Computed values

* the gas-phase dissociation HfMeF⁻ → HfMe + F⁻: ωB97M-V//ωB97X-D3(BJ) (remark: not checked against measurements) dissociation energy D_0 3.98 eV
* the gas-phase dissociation Rh(PH3)⁻ → Rh⁻ + PH3: ωB97M-V//ωB97X-D3(BJ) (remark: not checked against measurements; a ground state's spin is unsure; an atom's spin-orbit lowering may be too small; more diffuse functions might bind the anion more) dissociation energy D_0 1.04 eV
* gas-phase dissociation Ir(MeCp)(C2H4)2⁺ → Ir(C2H4)2⁺ + MeCp: ωB97M-V//ωB97X-D3(BJ) (remark: not checked against measurements; a ground state's spin is unsure) dissociation energy D_0 4.47 eV
* the gas-phase dissociation TiF4(SMe2)⁺ (in loosely held pieces) → TiF3(SMe2)⁺ + F: ωB97M-V//ωB97X-D3(BJ) (remark: not checked against measurements) dissociation energy D_0 3.54 eV
* dissociation of Ru(CO)4(PF3)⁺ into Ru(CO)4 and PF3⁺ in the gas phase: ωB97M-V//ωB97X-D3(BJ) (remark: not checked against measurements) dissociation energy D_0 5.41 eV
* formation of the OH⁻ fragment ion from gas-phase WCl2(OH)⁻ by neutral loss of WCl2: ωB97M-V//ωB97X-D3(BJ) (remark: not checked against measurements; a ground state's spin is unsure) dissociation energy D_0 4.41 eV
* gas-phase reaction MoF4Cl2⁻ → MoF4Cl + Cl⁻: ωB97M-V//ωB97X-D3(BJ) (remark: not checked against measurements) dissociation energy D_0 2.75 eV
* gas-phase dissociation InCl2(NHtBu)⁻ → InCl2⁻ + NHtBu: ωB97M-V//ωB97X-D3(BJ) (remark: not checked against measurements) dissociation energy D_0 1.21 eV
* gas-phase Cl⁻ elimination from CHFClBr⁻ (a complex of weakly interacting fragments) to form CHFBr: ωB97M-V//ωB97X-D3(BJ) (remark: not checked against measurements) dissociation energy D_0 0.92 eV
* gas-phase dissociation GeMeI3⁺ (rearranged) → GeI3 + CH3⁺: ωB97M-V//ωB97X-D3(BJ) (remark: not checked against measurements) dissociation energy D_0 3.75 eV
* gas-phase dissociation SiH(NEt2)⁻ → Si(NEt2)⁻ + H: ωB97M-V//ωB97X-D3(BJ) (remark: not checked against measurements; a ground state's spin is unsure; more diffuse functions might bind the anion more) dissociation energy D_0 3.20 eV
* CO elimination from gaseous Co(CO)(NO)(N2)⁺ yielding Co(NO)(N2)⁺: ωB97M-V//ωB97X-D3(BJ) (remark: not checked against measurements; spin-contaminated) dissociation energy D_0 1.13 eV
* gas-phase reaction MoHCl4⁻ → MoCl4 + H⁻: ωB97M-V//ωB97X-D3(BJ) (remark: not checked against measurements) dissociation energy D_0 4.16 eV
* gas-phase dissociation MeCp⁻ → C6H6⁻ (SMILES CC1=CC=C[C]1) + H, parent molecule: methylcyclopentadienyl radical: ωB97M-V//ωB97X-D3(BJ) (remark: not checked against measurements) dissociation energy D_0 4.87 eV
* gas-phase unimolecular decomposition of the CF3CHFCHF2 cation to CHF2CHCF3 + F⁺, parent molecule: 1,1,1,2,3,3-hexafluoropropane: ωB97M-V//ωB97X-D3(BJ) (remark: not checked against measurements) dissociation energy D_0 10.39 eV
* gas-phase reaction GaF2Br⁻ → GaFBr + F⁻: ωB97M-V//ωB97X-D3(BJ) (remark: not checked against measurements) dissociation energy D_0 3.65 eV
* gas-phase dissociation Mo(iPr)F5⁺ (in loosely held pieces) → MoF5 + iPr⁺: ωB97M-V//ωB97X-D3(BJ) (remark: not checked against measurements; DFT may falsely share the charge between the ion's pieces) dissociation energy D_0 0.51 eV
* the gas-phase dissociation MoCpF2⁻ → MoCpF⁻ + F: ωB97M-V//ωB97X-D3(BJ) (remark: not checked against measurements) dissociation energy D_0 5.61 eV
* H atom loss from gas-phase NiHI⁻ to give NiI⁻: ωB97M-V//ωB97X-D3(BJ) (remark: not checked against measurements; a ground state's spin is unsure) dissociation energy D_0 3.50 eV
* gas-phase reaction IrHF2⁻ → IrF2 + H⁻: ωB97M-V//ωB97X-D3(BJ) (remark: not checked against measurements) dissociation energy D_0 4.29 eV
* gas-phase dissociation Ge(dmamp)⁻ (rearranged) → Ge + dmamp⁻, dmamp: 1-dimethylamino-2-methyl-2-propoxo: ωB97M-V//ωB97X-D3(BJ) (remark: not checked against measurements; an atom's spin-orbit lowering may be too small) dissociation energy D_0 2.43 eV
* gas-phase dissociation GaMe2(NMe2)⁻ → GaMe(NMe2)⁻ + CH3: ωB97M-V//ωB97X-D3(BJ) (remark: not checked against measurements; the ion is at best metastable) dissociation energy D_0 1.78 eV
* gas-phase dissociation Zr(OMe)4(CO)⁻ → Zr(OMe)3(CO)⁻ + OCH3: ωB97M-V//ωB97X-D3(BJ) (remark: not checked against measurements) dissociation energy D_0 3.93 eV
* gas-phase unimolecular decomposition of the HfCl3(NSi2H6) cation to HfCl2(NSi2H6) + Cl⁺: ωB97M-V//ωB97X-D3(BJ) (remark: not checked against measurements) dissociation energy D_0 8.76 eV
* gas-phase dissociation Se(vinyl)⁺ (rearranged) → Se⁺ + C2H3: ωB97M-V//ωB97X-D3(BJ) (remark: not checked against measurements; a ground state's spin is unsure) dissociation energy D_0 4.36 eV
* gas-phase unimolecular decomposition of the GeClI2 cation to GeI2 + Cl⁺: ωB97M-V//ωB97X-D3(BJ) (remark: not checked against measurements) dissociation energy D_0 7.31 eV
* unimolecular decomposition of the free OsOF4 cation to F + OsOF3⁺: ωB97M-V//ωB97X-D3(BJ) (remark: not checked against measurements; far from the other functionals) dissociation energy D_0 3.12 eV
* the gas-phase dissociation MgH(OEt)⁻ → Mg(OEt)⁻ + H: ωB97M-V//ωB97X-D3(BJ) (remark: not checked against measurements) dissociation energy D_0 1.90 eV
* CH2 elimination from gaseous CH2CN⁺ yielding CN⁺, parent molecule: cyanomethyl radical: ωB97M-V//ωB97X-D3(BJ) (remark: not checked against measurements) dissociation energy D_0 9.81 eV
* the gas-phase dissociation SnF2Br2⁺ → SnFBr2⁺ + F: ωB97M-V//ωB97X-D3(BJ) (remark: not checked against measurements) dissociation energy D_0 2.12 eV
* splitting of a free, rearranged IrS2⁺ ion into neutral IrS and a singly charged sulfur cation: ωB97M-V//ωB97X-D3(BJ) (remark: not checked against measurements; unsure, as CCSD(T) disagrees; a ground state's spin is unsure; spin-contaminated) dissociation energy D_0 5.70 eV
* gas-phase dissociation MoCl4(NMe2)⁻ → MoCl4⁻ + NMe2: ωB97M-V//ωB97X-D3(BJ) (remark: not checked against measurements; far from the other functionals) dissociation energy D_0 2.47 eV